Calculated properties

Calculations on the Si/amorphous Pt0.50Si0.50 interface (sample 2) with Sb in place of Si at site 1 of layer 1 (neighboring atoms: 2 Pt and 2 Si) with a tunnelling model on HSE06 + spin-orbit coupling yield a log₁₀ of contact resistivity ρ_c in Ω-cm² of -8.58. Calculations on O adsorbed on monolayer Pd on Au(111) after exposure to 300 L of O2 at 600 K with the mean of r2SCAN and BEEF-vdW yield an adsorption energy of the last-adsorbed oxygen atoms of -1.25 eV and an average adsorption energy per O atom of -1.28 eV. Calculations on Ga substituting for Si in plane 2 (site 3, 4 Si neighbors) at the a-Ti0.50Si0.50/Si interface, sample 22 with HSE06 + spin-orbit coupling yield a segregation energy ΔE_seg vs. bulk of -0.724 eV and a change in electron barrier height (ΔΦ_B,n) of 0.403 eV. With ωB97M-V (PySCF), we obtain for the formation of H3Si–AlCl–SnH3 from AlCl and H3Si–SnH3 by insertion an energy of the insertion transition state relative to the free reactants of 101.94 kJ mol⁻¹, a ΔE_r of -61.28 kJ mol⁻¹ and an E_T − E_S of the attacking species of 321.44 kJ mol⁻¹.